NiSbS (nickel antimony sulfide) (P2_13), Cu incorporated on the Ni sublattice (Cu_Ni), 1 in 8 by DFT-PBE → energy of substitution 0.67 eV
SnSi4C2Ge3 (Cm), Sb incorporated on the Ge sublattice (Sb_Ge) (site 3 of 3), 1 in 9 by MACE-MPA-0 (machine-learned potential) (remark: doubtful: it relaxed to a cell whose proportions differ from the given one's by over 8%) → energy of substitution 0.24 eV
AgTa2Sb3 (P-4m2), Hg incorporated on the Ag sublattice (Hg_Ag), 1 in 4 by DFT-r2SCAN (remark: doubtful: it includes the strain energy of another functional's geometry) → energy of substitution 0.12 eV
Cu2AlGaO4 (P-3m1), Zn incorporated on the Cu sublattice (Zn_Cu), 1 in 8 by DFT-r2SCAN (remark: doubtful: it includes the strain energy of another functional's geometry) → energy of substitution 0.74 eV
alpha-tungsten diphosphide, As incorporated on the P sublattice (As_P) (8-fold site), 1 in 24 by DFT-PBEsol → energy of substitution 0.63 eV
MoSSe (P-6m2), P incorporated on the Se sublattice (P_Se), under +2% of biaxial strain in the (0001) plane, 1 in 8 by PET-OMat-S (machine-learned potential) (remark: doubtful: it includes the strain energy of another functional's geometry) → energy of substitution 1.08 eV
Co2Ni3Si10 (C2/m), Pt incorporated on the Ni sublattice (Pt_Ni) (site 2 of 2), 1 in 6 by DFT (LDA) (remark: doubtful: it includes the strain energy of another functional's geometry) → energy of substitution 0.17 eV
beta-Si3N4 (P63/m), In substituting for Si, 1 in 12 by DFT-PBE (remark: doubtful: it includes the strain energy of another functional's geometry) → energy of substitution 5.80 eV
zinc-blende Si0.5Ge0.5 (F-43m), In incorporated on the Si sublattice (In_Si), 1 in 27 by DFT-PBE (remark: doubtful) → energy of substitution 0.85 eV
HfTiB4 (P6/mmm), V substituting for Ti, 1 in 4 by DFT-r2SCAN → energy of substitution 1.22 eV
TaWMo2Se8 (P3m1), Br substituting for Se (site 5 of 8), 1 in 24 by PET-MAD-S 1.6 (machine-learned potential) (remark: doubtful: it includes the strain energy of another functional's geometry) → energy of substitution -0.29 eV
MgCdZn2O4 (Pmm2), Ga incorporated on the Cd sublattice (Ga_Cd), under -3% of biaxial strain in the (100) plane ({100} on the underlying tetragonal axes), 1 in 4 by DFT (LDA) → energy of substitution -1.94 eV
InGa3Te2S2 (P3m1), Sb incorporated on the Te sublattice (Sb_Te) (site 2 of 2), 1 in 8 by MACE-MPA-0 (machine-learned potential) (remark: doubtful: it includes the strain energy of another functional's geometry) → energy of substitution 1.08 eV
GaBSb2 (R3m), Sn incorporated on the Sb sublattice (Sn_Sb) (next to 3 B and 1 Ga), 1 in 14 by DFT-r2SCAN (remark: doubtful: it includes the strain energy of another functional's geometry) → energy of substitution -0.02 eV
Hf3Ru2 (P-3), Co incorporated on the Ru sublattice (Co_Ru) (8-fold site), 1 in 12 by DFT-PBE → energy of substitution -0.32 eV
TaRuCo2 (P4/mmm), Pd incorporated on the Ru sublattice (Pd_Ru), 1 in 8 by DFT-PBEsol → energy of substitution -0.29 eV
Ge3Si5 (P3m1), Ga substituting for Ge (site 3 of 3), 1 in 12 by SevenNet-0 (machine-learned potential) → energy of substitution 0.18 eV
K6MnO4 (P6_3mc), In incorporated on the Mn sublattice (In_Mn), 1 in 4 by r2SCAN+rVV10 (remark: doubtful: it includes the strain energy of another functional's geometry) → energy of substitution 1.04 eV
In4Al2N5P (Cm), Ge incorporated on the Al sublattice (Ge_Al) (site 2 of 2), 1 in 4 by DFT-PBEsol → energy of substitution 2.64 eV
face-centered cubic magnesium metal, substitutional Li (Li_Mg), 1 in 27 by rSCAN → energy of substitution -0.08 eV
IrPt3Si4 (Pm), Zn incorporated on the Si sublattice (Zn_Si) (site 4 of 4), 1 in 16 by DFT-PBE → energy of substitution 0.31 eV
Bi3Sb3Se4Te5 (P1), As incorporated on the Se sublattice (As_Se) (next to 3 Bi), 1 in 8 by DFT-r2SCAN (remark: doubtful: it includes the strain energy of another functional's geometry) → energy of substitution 1.20 eV
ordered Ta0.5Nb0.5N (Pmm2), O incorporated on the N sublattice (O_N) (site 2 of 4), 1 in 12 by DFT-PBEsol → energy of substitution -0.54 eV
SnSi4C5 (P3m1), N substituting for C (site 4 of 5), 1 in 15 by DFT-PBE → energy of substitution 0.09 eV
YCoGa5 (P4/mmm), Ca incorporated on the Y sublattice (Ca_Y), 1 in 4 by DFT-PBE → energy of substitution 0.96 eV
AlAsN2O (Cc), Cd incorporated on the Al sublattice (Cd_Al), 1 in 6 by PET-OMat-S (machine-learned potential) → energy of substitution 5.47 eV
ordered Ge0.1Si0.9 (R3m), As incorporated on the Si sublattice (As_Si) (site 4 of 9), 1 in 27 by DFT-PBE → energy of substitution 0.56 eV
Hf4C3N (Pm-3m), Ti incorporated on the Hf sublattice (Ti_Hf) (next to 4 C and 2 N), 1 in 16 by PET-OMat-S (machine-learned potential) → energy of substitution 0.59 eV
Co3InSnS2 (R-3m), Sb substituting for Sn, 1 in 4 by DFT-PBE → energy of substitution 0.34 eV
TaMo3S8 (P-6m2), Cl incorporated on the S sublattice (Cl_S) (site 1 of 4), 1 in 24 by rev-vdW-DF2 (remark: doubtful: it includes the strain energy of another functional's geometry) → energy of substitution -0.50 eV
InCuGa2O4 (P-6m2), Cd incorporated on the Ga sublattice (Cd_Ga), 1 in 8 by DFT-PBEsol → energy of substitution 3.48 eV
Mg2Zn2SeTe3 (Pm), Sb incorporated on the Te sublattice (Sb_Te) (site 3 of 3), under +2% of biaxial strain in the (001) plane ({0001} on the underlying hexagonal axes), 1 in 12 by PET-OMat-S (machine-learned potential) → energy of substitution 1.97 eV